Computed values

| Crystal | System | Functional | Remark | Stable charge state q at EF = EV (InAs) [e] | Favored charge state under n-type-limit conditions, EF = EC of InAs [e] |
|---|---|---|---|---|---|
| arsenic vacancy (V_As) close to the interface of indium-terminated InAs(001) with Al2O3 | at 5.1 Å into InAs off interface 1, the cation-terminated InAs (001) upper face bordering Al2O3, with bonds to 4 In | TASK | one site in one model; shallow levels aren't counted | 1 | -1 |